First-principles data

When an indium substitutional on copper in 2H-copper(I) aluminate (space group No. 194) (substituted fraction x = 1/8) is calculated with DD-RSH-CAM (remark: doubtful), the theoretical largest gap near E_F is 1.155 eV and the theoretical ε(lowest unoccupied) − ε(highest occupied) is 1.155 eV.

When Ti2MoGa2 (space group P4/mbm) is calculated with DFT-r2SCAN, the volume is 15.7 Å^3/atom.

When wurtzite zinc(II) selenide is calculated with DFT-r2SCAN, the lattice parameter a is 3.999 Å and the lattice constant c is 6.571 Å. When it is measured, a = 3.996 Å (wurtzite, 298 K, metastable phase).

When an iridium substitutional on platinum in RhPt3Al4 (space group No. 146) (substituted fraction x = 1/12) is calculated with DFT-r2SCAN, the DOS within ~0.4 eV of E_F is 0.413 states/eV per atom.

When SrZn (space group Pnma) is calculated with DFT-PBEsol, the DOS within ~0.2 eV of E_F is 0.884 states/eV per atom.

We ran HISS+SOC on BaSn2O3(110) (space group No. 15) (10.0 Å thick film) and found that its theoretical E_g (direct) is 2.041 eV.

When GeSiCSn (space group No. 25) is calculated with BEEF-vdW (remark: doubtful: it includes the strain energy of another functional's geometry), the heat of formation is 0.50 eV/atom.

We ran DFT-HSE06 on Mn2Pt6Ni (space group No. 69) (remark: not the ground state) and found that its DOS within ~0.4 eV of E_F is 0.382 states/eV per atom, its spin polarisation of the electronic states near the Fermi level is -0.23 % and its largest on-site spin moment is 4.167 Bohr magnetons.

We ran DFT-HSE06 on Ba3Sr3Ca (space group P63/m) (remark: doubtful: it includes the strain energy of another functional's geometry) and found that its heat of formation is 0.02 eV/atom.

When Y4Ru3Ni (space group No. 139) is calculated with PET-OMat-S (machine-learned potential), the C44 is 31.93 GPa, the Poisson's ratio (Voigt–Reuss–Hill average) is 0.326, the isotropic aggregate V_P is 4.529 km/s, the shear sound speed (polycrystalline) is 2.302 km/s and the elastic-constant Debye temperature T_D is 284.8 K.

When CoNi2Cu(100) (space group No. 139) (3.5 Å thick film) is calculated with DFT-PBEsol, the surface energy per unit area is 2.35 J/m^2.

When a lead substitutional on manganese in YMn3Al4O12 (space group No. 204) (substituted fraction x = 1/6) is calculated with DSH (remark: not the ground state), the largest on-site spin moment is 3.992 Bohr magnetons.

When an indium substitutional on lead (site 3 of 3) in ordered PbS0.25Se0.75 (space group No. 25) (with 25% indium) is calculated with SCAN+rVV10, the theoretical ε(lowest unoccupied) − ε(highest occupied) is 0.000 eV.

We ran r2SCAN+rVV10 on Te substituting for S (site 1 of 3) in Cd2Zn4S3Se3 (space group P3m1) (1 in 12) and found that its substitution energy E_sub is 0.86 eV.

We ran MACE-MPA-0 (machine-learned potential) on ordered Zr0.5Hf0.5O2 (space group No. 88) and found that its volume is 11.5 Å^3/atom.

We ran DFT (LDA) on Rb2Li2PbO4 (space group No. 12) and found that its electron band mass is 0.40 m_e.

We ran DFT-HSE06 on a thin (001)-oriented layer of TiPtAu (~8 Å thick, indexed on the ordered crystal's axes) and found that its DOS within ~0.2 eV of E_F is 0.789 states/eV per atom.

When Ca2Mg3Ag(10-10) (space group No. 194) (10.5 Å thick film) is calculated with DFT-r2SCAN, the ⟨d_NN⟩ is 3.114 Å, the distance between the top and bottom atomic planes of the slab is 8.784 Å and the shortest interatomic distance is 2.938 Å.

When a neutral missing platinum atom in YPtAu2 (space group No. 119) (36-atom supercell) is calculated with DFT-r2SCAN, the DOS within ~0.4 eV of E_F is 0.348 states/eV per atom.

We ran sX-LDA on a neutral O vacancy (next to 2 Nb) in Ba3MnNb2O9 (space group P-3m1) (30-atom cell) (remark: doubtful: the moment doesn't fit the electron count, so bands are partly filled on this k-mesh) and found that its theoretical largest gap near E_F is 1.971 eV, its theoretical ε(lowest unoccupied) − ε(highest occupied) is 0.000 eV, its total spin moment per cell is 8.5 Bohr magnetons and its largest on-site spin moment is 4.663 Bohr magnetons.

When a neutral missing germanium atom in Ti5Ge2Si (space group No. 69) (supercell size: 32 atoms, reference: pure elements) is calculated with DFT-PBEsol, the defect formation enthalpy ΔH_f is 2.99 eV.

When the (10-11) surface of BaMg2P2O8 (space group P-3) (12.0 Å film) is calculated with DFT-HSE06, the electron affinity (EA) is 1.49 eV.

We ran DFT-HSE06 on Si4As3NO2 (space group No. 1) and found that its mean nearest-neighbour (NN) distance of arsenic for a coordination number of 3 is 2.338 Å.

When Y2Rh2Zn(010) (space group No. 71) (8.7 Å thick film) is calculated with r2SCAN+D3(BJ), the surface energy per unit area is 1.80 J/m^2.

We ran DFT-r2SCAN on ordered Zn0.25Cd0.75GeN2 (space group No. 1) and found that its formation energy referenced to the Pna21 phases of ZnGeN2 and CdGeN2 is 15.84 meV atom⁻¹.

When a phosphorus substitutional on oxygen (site 3 of 3) in magnesium selenate (MgSeO4) (space group No. 62) (substituted fraction x = 1/32) is calculated with DFT-PBEsol, the total spin moment per cell is 1 Bohr magnetons and the largest on-site spin moment is 0.384 Bohr magnetons.

We ran DFT-HSE06 on S substituting for Se in CuAlSnSe4 (space group I-4) (1 in 20) and found that its lattice parameter a is 5.650 Å, its lattice constant c is 11.08 Å, its mean distance between the dopant and its 3 nearest neighbours is 2.349 Å and its ΔV_atom/V_atom is -0.630 %.

When CeNiAlSi3 (space group Cmcm) is calculated with DFT-r2SCAN, the mean nearest-neighbour (NN) separation for silicon is 2.442 Å.

We ran DFT-PBEsol on a selenium substitutional on oxygen (14-fold site) in La3SiN3O2 (space group No. 42) (substituted fraction x = 1/8) and found that its theoretical largest gap near E_F is 1.689 eV and its theoretical ε(lowest unoccupied) − ε(highest occupied) is 1.689 eV.

When a neutral La-on-Ru antisite in LaRuRhAs2 (space group I-4m2) (25-atom cell, from the pure elements) is calculated with PET-MAD-S 1.6 (machine-learned potential), the defect formation enthalpy ΔH_f is 1.19 eV.

When ordered Cd0.75Zn0.25S(11-20) (space group No. 160) (6.0 Å thick film) is calculated with DFT-HSE06, the theoretical band-gap energy is 2.85 eV.

We ran DFT-HSE06 on NbPd3Zn2(110) (space group No. 123) (8.0 Å thick film) and found that its work function φ is 4.27 eV.